First-principles data

AlCl3 on the Al/Ir-terminated (110) surface of IrAl at an initial CH2CHCH2 coverage of 2.9 nm⁻² (surface cell area 1.02 nm²) was studied in RPBE//rev-vdW-DF2 (remark: the same calculation in rev-vdW-DF2 missed its lab check on clean surfaces), where its ΔE_ads (negative for stable adsorption) equals -1.00 eV and its change in E_ads with respect to the pristine surface (positive = less strongly bound) equals 0.08 eV.
Within r2SCAN meta-GGA, an O atom (bonded to 2 Ga and 1 Zn; 2.82 Å from the defect) at an O vacancy holding two H (charge +2; as one H on metal and a hydroxyl; the missing O was bonded to 2 Ga and 1 Zn; nearest metals Ga at 1.6 Å, Zn at 2.7 Å, Ga at 2.8 Å, Ga at 2.8 Å and Ga at 3.1 Å) in amorphous indium gallium zinc oxide with an atomic ratio of In:Ga:Zn = 1:2:1 (remark: such values missed their lab check; a learned potential made the glass) is found to have a ¹⁷O QCC (C_Q) of 5.90 MHz and an EFG tensor asymmetry of 0.43.
Within HSE06-D3(BJ)//r2SCAN+rVV10, the reaction CaBr2* → Ca vacancy + CaBr2(g) at a top Ca atom (originally bonded to 7 F) on CaF2(111) (1.52 nm² cell) (remark: not checked against measurements; a state may be metastable) is found to have an etch product desorption energy of 6.40 eV.
the gas-phase silylation RuF5 + SiH4 → Ru(SiH3)F4 + HF was studied in ωB97X-D3(BJ) (remark: spin-contaminated; a species has a lower, rearranged form; a species is a high-lying doublet, not what would really form), where its reaction entropy change ΔS at 298 K and a pressure of 1 bar equals 9.9 J/(mol K).
Within PBEsol on HSE06 geometries, Lu on Hf's site next to S on O's site in monoclinic HfO2 in P21/c (charge 0, spin 1/2, on the O site with 3 Hf at a mean 2.08 Å, about C1 symmetry, nucleus: Hf with 6 O at 2.07 to 2.19 Å and 1 S at 2.46 Å, 2.46 Å from the atom with the most spin) (remark: this charge is never the stable one) is found to have a ∫(ρ↑ − ρ↓) dV over the atom's Voronoi cell of 0.002 electrons.
Within PBEsol ΔSCF on r2SCAN+rVV10 geometries, an F atom (in F5W; bonded to W; accepting an H bond from O; one of 5 alike) of the adsorbed product of the step O-H* + WF6 → O-WF5* + HF on Si0.5Ge0.5(100) surface with OH bound to the Si atom and H to the Ge atom of each dimer, on alternating sides of the row (surface concentration Γ = 0.82 nm⁻²) (remark: its lab check passed, but had no case like this; one random arrangement of the alloy; the product may have lower forms; less sure, as electrons probably drifted into a level that the hole pulls down) is found to have a BE(F 1s) relative to E_vac of the surface prior to adsorption (single-line experimental calibration) of 689.79 eV.
The point defect C(O) in monoclinic ZrO2 (O site surrounded by 3 Zr atoms averaging 2.09 Å away, m_tot(q = +6) = 0 μB, m_tot(q = +5) = 1 μB) was studied in HSE06 hybrid DFT (remark: it has rearranged away from the named sites; one charge is never the lowest (negative U); an unsure charge correction; such barriers missed their lab check, and real ones can be far lower), where its Eb (Marcus), electron capture, q = +6 equals 0.03 eV.
Within RPBE, a 4-atom Mg cluster on Ta(110) (lowest form found, unreacted with the surface) (remark: the same calculation in r2SCAN+rVV10 missed its lab check; a larger cell may hold a lower, longer shape) is found to have a binding energy per atom relative to isolated adatoms (positive = bound) of -0.01 eV, an adatom detachment energy (one atom, final state an isolated adatom) of 0.01 eV, a per-atom energy with the bulk metal as zero of -0.37 eV, a cohesive energy per atom of the adsorbed cluster, including its bonding to the surface, vs. free atoms (positive = bound) of 1.70 eV and a fragmentation energy into adsorbed clusters of 2 and 2 atoms of 0.00 eV.
Within r2SCAN meta-GGA, an O atom (bonded to 3 In at 2.02 to 2.07 Å) in amorphous In-Zn-O with In:Zn = 2:1 (defect-free quenched configuration #6) (remark: such values missed their lab check; a learned potential made the glass) is found to have a ¹⁷O QCC (C_Q) of 5.07 MHz and an EFG tensor asymmetry of 0.20.
Within HSE06 on r2SCAN geometries, a Ga atom (bonded to 4 O; 3.61 Å from the defect) at interstitial H (charge +1; as a hydroxyl; nearest metals Ga at 2.3 Å, Zn at 2.6 Å, Zn at 2.6 Å, Ga at 3.0 Å and Zn at 3.3 Å) in amorphous Ga-Zn-O with Ga:Zn = 2:1 (remark: such values missed their lab check; a learned potential made the glass) is found to have a gallium-71 quadrupolar coupling C_Q of -19.8 MHz.
Within PBEsol ΔSCF on HSE06 geometries, an O atom (bonded to 2 Si at 1.62 to 1.65 Å with an angle of 140°; 4.4 Å from the defect's centre; 0.6 Å into the amorphous SiO2 from the Si/SiO2 interface at the channel's lower face) at interstitial H (charge -1; 0.6 Å into the amorphous SiO2 from the SiO2/HfO2 interface nearest the channel's lower face) in a stack of HfO2 on SiO2/Si(110) (remark: atoms' shifts narrowly missed their lab check; one small model of the interface) is found to have an O 1s BE shift vs. the mean BE inside defect-free a-SiO2 on the channel's top surface of -0.89 eV, an initial-state contribution to the O 1s core-level shift, referenced to the mean line in the defect-free amorphous SiO2 on the channel's upper face of -0.23 eV and a screening contribution to the O 1s CLS vs. the mean line in defect-free amorphous SiO2 on the upper face of the channel of -0.66 eV.
The etch step (*O)3SiF + H2O(g) → (*O)2SiF(OH) + *OH (H2O breaking the Si-O back bond) on α-quartz SiO2 (10-10) slab, vicinal silanol coverage 7.6 nm⁻² (1.31 nm² surface cell) was studied in HSE06-D3(BJ)//r2SCAN+rVV10, where its computed Eg of the thin slab before reaction, surface states included equals 7.42 eV, its slab HOMO energy vs. vacuum before the reaction step equals -9.28 eV, its lowest unoccupied level of the slab relative to the vacuum level before reaction equals -1.86 eV, its computed thin-slab band gap including surface states at the transition state equals 7.55 eV and its computed post-reaction thin-slab bandgap (products adsorbed, surface states included) equals 7.47 eV.
Within r2SCAN ΔSCF on HSE06 geometries, an In atom (bonded to 5 O at 2.05 to 2.34 Å and 1 F at 2.32 Å; bonded to the added F; 3.3 Å into the amorphous In3GaZn2O8 from the interface) at an O vacancy with added F (charge +1; 2.8 Å into the amorphous In3GaZn2O8 from the interface) in a stack of bilayer of a-HfO2 on top of a-In3GaZn2O8 (remark: atoms' shifts narrowly missed their lab check; one small model of the interface) is found to have a ΔBE(In 3d) vs. the interior mean of defect-free amorphous In3GaZn2O8 of 0.47 eV.
An O atom (of a hydroxyl; neighbours Ga at 2.03 Å (which has 5 O), Ga at 2.05 Å (6 O), Ga at 2.28 Å (6 O); H at 0.978 Å; 0.98 Å from the defect) at interstitial H (charge +1; as a hydroxyl; nearest metals Ga at 2.4 Å, Ga at 2.5 Å, In at 2.7 Å, Ga at 2.9 Å and Ga at 3.0 Å) in amorphous indium gallium zinc oxide with an atomic ratio of In:Ga:Zn = 2:3:1 (broadening = 1 eV, energy calibrated to expt. ZnO peak) was studied in r2SCAN with half a core hole (remark: such values missed their lab check; a learned potential made the glass), where its oxygen K-edge photoabsorption onset (defined by σ reaching 0.25 Mb) equals 535.07 eV, its centroid energy of the O K-edge absorption spectrum between 528 and 548 eV equals 540.37 eV, its O K-edge XAS peak position (1st of 2 peaks) equals 536.9 eV and its O K-edge absorption peak energy (2nd of 2 peaks) equals 540.9 eV.
Within HISS, H interstitial in an amorphous In-Ti mixed oxide (In:Ti = 5:1 by moles of metal) (averaged across samples, EF at the CBM, relative to half the H2 energy) (remark: a learned potential made the glass; not checked against measurements; single trapped electrons weren't searched, and may be lower in hybrids) is found to have a formation energy at the most stable site in charge state +1 of -0.86 eV and a lowest formation energy over sites at charge -1, considering only hydride configurations at -1 of 0.25 eV.
Within rev-vdW-DF2, AlH(Me-amd) adsorbed on Al/Cu-terminated θ-CuAl2(101) (Me-amd: N,N'-dimethylacetamidinate) is found to have a net atoms-in-molecules (AIM) charge of the adsorbate of 0.38 e, an adsorbate-induced work function change, one adsorbate per 1.41 nm² of -0.95 eV and an upper end of the adsorbate's harmonic vibrational spectrum of 3049 1/cm.